Simulation summary

non-crystalline In-Zn oxide of metal composition In:Zn = 5:1, O atom (bonded to 3 In; 3.37 Å from the defect) at an O vacancy (charge 0; the missing O was bonded to 2 In and 2 Zn; nearest metals In at 1.6 Å, Zn at 1.9 Å, In at 2.2 Å, Zn at 2.7 Å and In at 3.8 Å); HSE06 on r²SCAN geometries (remark: such values missed their lab check; a learned potential made the glass; it may ionize in a larger cell); ¹⁷O quadrupole coupling C_Q (eQV_zz/h) 5.59 MHz
amorphous In-Ga-Zn oxide (In:Ga:Zn = 1:3:6), O atom (bonded to 2 Ga and 1 Zn at 1.83 to 1.93 Å), defect-free, quenched sample 5; r²SCAN with semicore states (remark: such values missed their lab check; a learned potential made the glass); ¹⁷O quadrupole coupling C_Q (eQV_zz/h) 4.75 MHz
a-Ga2O3, O atom (bonded to 4 Ga; 2.53 Å from the defect) at an O vacancy (charge +2; the missing O was bonded to 3 Ga; nearest metals Ga at 1.4 Å, Ga at 2.0 Å, Ga at 2.3 Å, Ga at 2.7 Å and Ga at 3.3 Å); LAK on r²SCAN geometries (remark: such values missed their lab check; a learned potential made the glass; the sign means little, as η is near 1); ¹⁷O quadrupole coupling C_Q (eQV_zz/h) -3.53 MHz
non-crystalline In-Zn oxide of metal composition In:Zn = 2:1, O atom (bonded to 3 In; to 4 In without the defect; 2.74 Å from the defect) at an O vacancy (charge 0; the missing O was bonded to 3 In; nearest metals In at 1.3 Å, In at 1.7 Å, In at 3.4 Å, Zn at 3.5 Å and In at 3.5 Å); LAK on r²SCAN geometries (remark: such values missed their lab check; a learned potential made the glass; the structure isn't a minimum in HSE06; it may ionize in a larger cell; includes a lasting rearrangement of the glass); ¹⁷O quadrupole coupling C_Q (eQV_zz/h) 4.58 MHz
amorphous phase of In-Ga-Zn-O with 1:2:1 cation stoichiometry, O atom (bonded to 1 In and 2 Ga; 2.61 Å from the defect) at an O vacancy with one H 3.9 Å away (charge -1; as H on metal; the missing O was bonded to 1 In, 2 Ga and 1 Zn; the metals nearest to the vacant site are Ga at 1.8 Å, In at 2.0 Å, In at 2.2 Å, Zn at 2.5 Å and In at 3.2 Å); LAK on r²SCAN geometries (remark: such values missed their lab check; a learned potential made the glass; the structure isn't a minimum in HSE06; metals trap two of the electrons, and in HSE06 such forms are almost never as stable as charge +1); ¹⁷O quadrupole coupling C_Q (eQV_zz/h) 5.90 MHz
non-crystalline In-Ga oxide of metal composition In:Ga = 2:1, O atom (bonded to 3 In and 1 Ga; 2.79 Å from the defect) at interstitial H (charge -1; as H on metal; nearest metals In at 1.8 Å, Ga at 2.5 Å, Ga at 2.8 Å, Ga at 2.9 Å and Ga at 3.0 Å); LAK on r²SCAN geometries (remark: such values missed their lab check; a learned potential made the glass; usually not the lowest form at this charge; includes a lasting rearrangement of the glass; the sign means little, as η is near 1); ¹⁷O quadrupole coupling C_Q (eQV_zz/h) -2.42 MHz
amorphous Ga-Zn oxide (Ga:Zn = 5:1), O atom (bonded to 3 Ga at 1.81 to 2.23 Å), defect-free, quenched sample 6; r²SCAN with semicore states (remark: such values missed their lab check; a learned potential made the glass); ¹⁷O quadrupole coupling C_Q (eQV_zz/h) 5.35 MHz
amorphous phase of In-Ga-Zn-O with 2:3:1 cation stoichiometry, O atom (bonded to 1 In and 2 Ga at 1.81 to 2.12 Å), defect-free, melt-quenched sample 4; LAK on r²SCAN geometries (remark: such values missed their lab check; a learned potential made the glass); ¹⁷O quadrupole coupling C_Q (eQV_zz/h) 4.39 MHz
non-crystalline In-Ga oxide of metal composition In:Ga = 1:1, O atom (bonded to 2 In and 1 Ga; to 1 In and 2 Ga without the defect; 2.62 Å from the defect) at interstitial H (charge +1; as a hydroxyl; nearest metals In at 2.5 Å, In at 2.6 Å, In at 2.7 Å, Ga at 2.8 Å and Ga at 2.8 Å); HSE06 on r²SCAN geometries (remark: such values missed their lab check; a learned potential made the glass; includes a lasting rearrangement of the glass); ¹⁷O quadrupole coupling C_Q (eQV_zz/h) 5.47 MHz
a-In2O3, O atom (bonded to 4 In at 2.05 to 2.36 Å), defect-free, melt-quenched sample 5; r²SCAN with semicore states (remark: such values missed their lab check; a learned potential made the glass); ¹⁷O quadrupole coupling C_Q (eQV_zz/h) 2.61 MHz
amorphous phase of In-Ga-Zn-O with 2:1:2 cation stoichiometry, O atom (bonded to 2 In, 1 Ga and 1 Zn; 3.31 Å from the defect) at an O vacancy (charge +2; the missing O was bonded to 2 In, 1 Ga and 1 Zn; nearest metals Ga at 1.6 Å, Zn at 2.1 Å, In at 2.6 Å, In at 2.8 Å and Zn at 3.4 Å); HSE06 on r²SCAN geometries (remark: such values missed their lab check; a learned potential made the glass); ¹⁷O quadrupole coupling C_Q (eQV_zz/h) -3.66 MHz
non-crystalline In-Ga oxide of metal composition In:Ga = 1:5, O atom (bonded to 3 Ga; 2.82 Å from the defect) at interstitial H (charge -1; as a hydroxyl; nearest metals Ga at 2.5 Å, Ga at 2.5 Å, Ga at 2.6 Å, Ga at 2.6 Å and Ga at 2.9 Å); r2SCAN (remark: such values missed their lab check; a learned potential made the glass; metals trap two of the electrons, and in HSE06 such forms are almost never as stable as charge +1; includes a lasting rearrangement of the glass); ¹⁷O quadrupole coupling C_Q (eQV_zz/h) 5.61 MHz; electric-field-gradient (EFG) asymmetry η 0.47